Simulation summary

According to PET-OMat-S (machine-learned potential), Ti₅W₃C₂N₂ (C2) has a frequency of the lowest Γ-point optical mode (negative values denote imaginary frequencies) of 58.00 cm-1.
According to r²SCAN, Ga₄AlInN₆ (Cmmm) (+0.8% axial strain in the [001] direction) has a frequency of the lowest Γ-point optical mode (negative values denote imaginary frequencies) of 61.48 cm-1.
At the r²SCAN+D3(BJ) level, C34H28N4 (C2/m) shows a frequency of the lowest Γ-point optical mode (negative values denote imaginary frequencies) of 30.39 cm-1.
At the GGA-PBEsol level, InBr (Cmcm) ((010) biaxial strain, ε = -3%) shows a frequency of the lowest Γ-point optical mode (negative values denote imaginary frequencies) of 26.05 cm-1.
According to GGA-PBEsol, Zr3Co4Ge2Si2 (Immm) has a frequency of the lowest Γ-point optical mode (negative values denote imaginary frequencies) of 114.1 cm-1.
According to BEEF-vdW, HfMnRhGe (F-43m) has a frequency of the lowest Γ-point optical mode (negative values denote imaginary frequencies) of 167.8 cm-1.
At the r²SCAN+D3(BJ) level, CsScH2P2O8 (P21/c) shows a frequency of the lowest Γ-point optical mode (negative values denote imaginary frequencies) of 37.38 cm-1, a ⟨ε∞⟩ of 2.744 and a polarization-averaged long-wavelength refractive index of 1.657.
According to PET-OMat-S (machine-learned potential), Zr₄CoNiGe₂Si₂ (Cm) has a frequency of the lowest Γ-point optical mode (negative values denote imaginary frequencies) of 102.8 cm-1.
At the SevenNet-l3i5 (machine-learned potential) level, Fe4CoMn4 (I4/mmm) shows a frequency of the lowest Γ-point optical mode (negative values denote imaginary frequencies) of 145.9 cm-1.
According to rVV10, W₂TiO₆ (P-6m2) has a frequency of the lowest Γ-point optical mode (negative values denote imaginary frequencies) of -230.8 cm-1.
At the EAM (force field) level, Mo3Co3Cu (R3m) shows a frequency of the lowest Γ-point optical mode (negative values denote imaginary frequencies) of 43.21 cm-1.
According to CHGNet 0.3.0 (machine-learned potential), CuFe₂IO₆ (R3) (remark: not the ground state) has a frequency of the lowest Γ-point optical mode (negative values denote imaginary frequencies) of -106.6 cm-1.
According to SevenNet-0 (machine-learned potential), AuPd₄NiSn₂ (Amm2) has a frequency of the lowest Γ-point optical mode (negative values denote imaginary frequencies) of 30.94 cm-1.
At the PET-OMat-S (machine-learned potential) level, Nb₄CrFe₃ (P4/mmm) shows a frequency of the lowest Γ-point optical mode (negative values denote imaginary frequencies) of 63.50 cm-1.
At the SevenNet-0 (machine-learned potential) level, SrGeCl6 (Fm-3m) shows a frequency of the lowest Γ-point optical mode (negative values denote imaginary frequencies) of -34.19 cm-1.
According to r²SCAN+D3(BJ), C₂₄H₁₈N₆ (P-1) has a frequency of the lowest Γ-point optical mode (negative values denote imaginary frequencies) of 35.79 cm-1.
According to HSE, WRh₂Al (P4/mmm) has a frequency of the lowest Γ-point optical mode (negative values denote imaginary frequencies) of 139.7 cm-1.
At the GGA-PBEsol level, KMn₂H₇ (Cmmm) shows a frequency of the lowest Γ-point optical mode (negative values denote imaginary frequencies) of 121.9 cm-1.
According to SevenNet-0 (machine-learned potential), Mo₄Ir₂PtAg (Pmm2) has a frequency of the lowest Γ-point optical mode (negative values denote imaginary frequencies) of 43.12 cm-1.
At the GGA-PBEsol level, La6In2SnGe (F222) shows a frequency of the lowest Γ-point optical mode (negative values denote imaginary frequencies) of -31.74 cm-1.
According to SevenNet-0 (machine-learned potential), Y4Ta2O11 (P-1) has a frequency of the lowest Γ-point optical mode (negative values denote imaginary frequencies) of 69.36 cm-1.
At the GGA-PBEsol level, Co4RhNi (P-6m2) shows a frequency of the lowest Γ-point optical mode (negative values denote imaginary frequencies) of 81.56 cm-1.
At the rVV10 level, C₂₀H₁₀Br₈O₄ (P-1) shows a frequency of the lowest Γ-point optical mode (negative values denote imaginary frequencies) of 17.15 cm-1.
At the MEAM (force field) level, MnFe₆Co (P4/mmm) shows a frequency of the lowest Γ-point optical mode (negative values denote imaginary frequencies) of 88.75 cm-1.